DFT results

Task: estimate the r2SCAN with HSE06 band edges result for gallium-site rhodium in Ga7AlAs8 (space group F-43m, No. 216) (ordered alloy, Wyckoff position 4a, neighbors: 4 As, mean distance 2.46 Å, optimal growth conditions for incorporation on this site, element-referenced chemical potentials Rh: -1.3 eV, Ga: -0.68 eV) (remark: not checked against measurements).
Answer: formation energy (charge +2, Fermi level at VBM) 1.96 eV, formation energy (charge +1, Fermi level at VBM) 2.00 eV, formation energy (charge 0, Fermi level at VBM) 2.62 eV, formation energy (charge -1, Fermi level at VBM) 3.48 eV, formation energy (charge -2, Fermi level at VBM) 4.89 eV and energy of defect formation with the Fermi level at the gap centre 2.62 eV